Within HSE06 hybrid DFT, a (001)-oriented surface of monoclinic Zr₂IrP in P2₁/m, no. 11 (film thickness 21.2 Å) is found to have a WF of 2.21 eV.